Be4CdSnS6 (P2/m) by optB86b-vdW (remark: doubtful: it includes the strain energy of another functional's geometry) → formation energy -0.6 eV/atom
NaZrPO5 (C2/c) by mBJ → onset of strong absorption (10 per μm) 5.412 eV, reflectance at 589 nm 6.610 %, refractive index at 589 nm 1.692, extinction coefficient at 589 nm 0.000, refractive index at 193 nm 2.226, extinction coefficient at 193 nm 0.939
Mg2Ta3O8 (C2/m) by r2SCAN meta-GGA → mean distance from the Ta site to its 6 nearest neighbours 2.065 Å
TeAsI (Cm), Pm order with 50% unlike pairs by LAK → computed band gap 1.2 eV
YMnOTe2 (C2/m) by DFT (PBEsol) → volume 21 Å³/atom
Y6ScInN8 (C2/m), (001)-plane biaxial strain: +2% by r2SCAN meta-GGA → volume 14 Å³/atom
Mg7Sn (Fm-3m) by SCAN → density of states within about 0.2 eV of the Fermi level 0.367 states/eV per atom
In2Ga3Al2P7 (R3m) by r2SCAN meta-GGA (remark: doubtful) → mean electron effective mass 0.38 m_e
Ga5N2P2As (C2221) by r2SCAN meta-GGA → hole mass (harmonic mean over directions) 0.220 m_e, energy relative to the Imm2 order -0.611 meV/atom
Cu2MnSiSSe3 (Cm) by DFT-LDA (remark: doubtful: it includes the strain energy of another functional's geometry) → formation energy -0.3 eV/atom
TaNbN (Cm), (001)-plane biaxial strain: -0.75% by DFT (PBEsol) → density of states within about 0.2 eV of the Fermi level 0.365 states/eV per atom, mean in-plane stress, positive in tension -3.581 GPa
Ca2ScTaO6 (P4/mmm) by r2SCAN meta-GGA → computed smallest direct gap 2.390 eV